Computed values

compound & space group & case & functional & remark & result \\
\hline
wz-ZnO with a cation-site Mg concentration of 66.7% & - & (0001) film at 0% biaxial strain, one quasi-random Mg32Zn16O48 cell & r2SCAN+rVV10 & not checked against measurements & lattice constant a 3.257 Å; lattice constant c 5.102 Å \\
P1 Zr2 & Cmmm, orthorhombic & - & r2SCAN+rVV10//rev-vdW-DF2 & not checked against measurements & energy of formation (from solid Zr and black phosphorus) -1.22 eV per atom \\
nickel monoaluminide & Pm-3m, cubic & Ar bound to the Al vacancy & PBEsol on rescaled r2SCAN geometries & not checked against measurements; the small cell strains the interstitial, raising its energy; the lone vacancy reconstructs, with one Ni atom moved from its own site to a site of Al & log10 of the vacancies per host atom needed to trap half of the Ar (100 °C) -69.8; log10 of the vacancies per host atom needed to trap half of the Ar (400 °C) -38.2; log10 of the vacancies per host atom needed to trap half of the Ar (800 °C) -23.5 \\
dehydrated a-SiO2 surface carrying free OH groups (1.4 per nm²) alongside strained, exposed Si atoms & - & surface O atom (bonded to Si, and to Al of the adsorbate; 1.0 Å below the adsorbate-free surface's top heavy atom) beside reacted AlMe3 (split into C2H6Al (on O) and CH3 (on Si)), coverage 0.69 per nm² & r2SCAN on r2SCAN+rVV10 geometries & one small patch, and a learned potential made the glass; the surface is metastable, as it has a lower form; other products may be lower & Bader charge of O (ground state) -1.62 e; Bader charge of O (with the core hole, counting its charge) -0.89 e \\